With scalar-relativistic ωB97M-V, we obtain for the F + Mo system (two neutral atoms in free space) (lowest-energy state found, with respect to the isolated atoms) (remark: not checked against measurements) an interaction energy (0.2 Å apart) of 7220.7 eV, an interaction energy (0.25 Å apart) of 4512.6 eV, an interaction energy (0.3 Å apart) of 2941.8 eV, an interaction energy (0.35 Å apart) of 1999.3 eV, an interaction energy (0.4 Å apart) of 1413.0 eV and an interaction energy (0.45 Å apart) of 1031.3 eV.

With scalar-relativistic MP2, we obtain for the K + Ge system (two neutral atoms in free space) (lowest-energy state found, with respect to the isolated atoms) (remark: not checked against measurements) an interaction energy (0.5 Å apart) of 1158.2 eV, an interaction energy (0.6 Å apart) of 626.9 eV, an interaction energy (0.7 Å apart) of 371.2 eV, an interaction energy (0.8 Å apart) of 236.7 eV, an interaction energy (0.9 Å apart) of 157.1 eV and an interaction energy (1 Å apart) of 105.5 eV.

Calculations on the Be + V system (two neutral atoms in free space) (lowest-energy state found, with respect to the isolated atoms) with scalar-relativistic CCSD(T) (remark: not checked against measurements) yield an interaction energy (0.3 Å apart) of 887.4 eV, an interaction energy (0.35 Å apart) of 608.4 eV, an interaction energy (0.4 Å apart) of 433.2 eV, an interaction energy (0.45 Å apart) of 319.4 eV, an interaction energy (0.5 Å apart) of 242.1 eV and an interaction energy (0.6 Å apart) of 145.4 eV.

Calculations on the N + Cu system (two neutral atoms in free space) (lowest-energy state found, with respect to the isolated atoms) with scalar-relativistic r2SCAN (remark: not checked against measurements) yield an interaction energy (1.5 Å apart) of -1.532 eV.

Calculations on an isolated pair of neutral Mn and Sb atoms (lowest electronic state found, relative to the separate atoms) with scalar-relativistic PBE0 (remark: not checked against measurements) yield an interaction energy (0.7 Å apart) of 625.5 eV, an interaction energy (0.8 Å apart) of 387.5 eV, an interaction energy (0.9 Å apart) of 251.1 eV, an interaction energy (1 Å apart) of 164.9 eV, an interaction energy (1.1 Å apart) of 108.3 eV and an interaction energy (1.2 Å apart) of 70.75 eV.

Calculations on an isolated pair of neutral B and Tc atoms (lowest electronic state found, relative to the separate atoms) with scalar-relativistic Hartree-Fock (remark: not checked against measurements) yield an interaction energy (0.9 Å apart) of 58.01 eV, an interaction energy (1 Å apart) of 34.44 eV, an interaction energy (1.1 Å apart) of 19.94 eV, an interaction energy (1.2 Å apart) of 11.20 eV, an interaction energy (1.3 Å apart) of 6.053 eV and an interaction energy (1.4 Å apart) of 3.079 eV.

Calculations on the K + Co system (two neutral atoms in free space) (lowest-energy state found, with respect to the isolated atoms) with scalar-relativistic MP2 (remark: not checked against measurements) yield an interaction energy (1.1 Å apart) of 36.18 eV, an interaction energy (1.8 Å apart) of 1.041 eV, an interaction energy (2 Å apart) of 0.577 eV, an interaction energy (2.2 Å apart) of -0.183 eV and an interaction energy (2.4 Å apart) of -0.657 eV.

With scalar-relativistic LDA, we obtain for the Cr + In system (two neutral atoms in free space) (lowest-energy state found, with respect to the isolated atoms) (remark: not checked against measurements) an interaction energy (2 Å apart) of 1.070 eV, an interaction energy (2.2 Å apart) of -0.543 eV, an interaction energy (2.4 Å apart) of -1.390 eV and an interaction energy (2.6 Å apart) of -1.698 eV.

With scalar-relativistic MP2, we obtain for the Ru + Xe system (two neutral atoms in free space) (lowest-energy state found, with respect to the isolated atoms) (remark: not checked against measurements) an interaction energy (0.9 Å apart) of 421.4 eV, an interaction energy (1 Å apart) of 274.1 eV, an interaction energy (1.1 Å apart) of 178.2 eV, an interaction energy (1.2 Å apart) of 116.5 eV, an interaction energy (1.3 Å apart) of 76.60 eV and an interaction energy (1.4 Å apart) of 49.85 eV.

With scalar-relativistic r2SCAN, we obtain for the H + I system (two neutral atoms in free space) (lowest-energy state found, with respect to the isolated atoms) (remark: not checked against measurements) an interaction energy (0.25 Å apart) of 699.7 eV, an interaction energy (0.3 Å apart) of 470.4 eV, an interaction energy (0.35 Å apart) of 325.2 eV, an interaction energy (0.4 Å apart) of 231.3 eV, an interaction energy (0.45 Å apart) of 169.3 eV and an interaction energy (0.5 Å apart) of 127.0 eV.

Calculations on the Be + Au system (two neutral atoms in free space) (lowest-energy state found, with respect to the isolated atoms) with scalar-relativistic PBE0 (remark: not checked against measurements) yield an interaction energy (1.6 Å apart) of -0.107 eV and an interaction energy (1.8 Å apart) of -1.847 eV.

With scalar-relativistic r2SCAN, we obtain for an isolated pair of neutral Co and Ru atoms (lowest electronic state found, relative to the separate atoms) (remark: not checked against measurements) an interaction energy (0.3 Å apart) of 7663.3 eV, an interaction energy (0.35 Å apart) of 5142.6 eV, an interaction energy (0.4 Å apart) of 3570.4 eV, an interaction energy (0.45 Å apart) of 2545.2 eV, an interaction energy (0.5 Å apart) of 1865.8 eV and an interaction energy (0.6 Å apart) of 1007.7 eV.

Calculations on an isolated pair of neutral V and As atoms (lowest electronic state found, relative to the separate atoms) with scalar-relativistic Hartree-Fock (remark: not checked against measurements) yield an interaction energy (0.25 Å apart) of 8155.5 eV, an interaction energy (0.3 Å apart) of 5306.2 eV, an interaction energy (0.35 Å apart) of 3657.6 eV, an interaction energy (0.4 Å apart) of 2569.4 eV, an interaction energy (0.45 Å apart) of 1782.3 eV and an interaction energy (0.5 Å apart) of 1269.7 eV.

With scalar-relativistic ωB97M-V, we obtain for an isolated pair of neutral He and Cs atoms (lowest electronic state found, relative to the separate atoms) (remark: not checked against measurements) an interaction energy (0.1 Å apart) of 7345.3 eV, an interaction energy (0.125 Å apart) of 5093.2 eV, an interaction energy (0.15 Å apart) of 3736.3 eV, an interaction energy (0.2 Å apart) of 2231.2 eV, an interaction energy (0.25 Å apart) of 1428.6 eV and an interaction energy (0.3 Å apart) of 955.7 eV.

With scalar-relativistic r2SCAN, we obtain for an isolated pair of neutral Ru and In atoms (lowest electronic state found, relative to the separate atoms) (remark: not checked against measurements) an interaction energy (2.4 Å apart) of -1.812 eV.

Calculations on the Al + Se system (two neutral atoms in free space) (lowest-energy state found, with respect to the isolated atoms) with scalar-relativistic PBE0 (remark: not checked against measurements) yield an interaction energy (1.2 Å apart) of 33.31 eV, an interaction energy (1.3 Å apart) of 21.39 eV, an interaction energy (1.4 Å apart) of 12.85 eV, an interaction energy (1.5 Å apart) of 6.827 eV, an interaction energy (1.6 Å apart) of 2.676 eV and an interaction energy (1.8 Å apart) of -1.864 eV.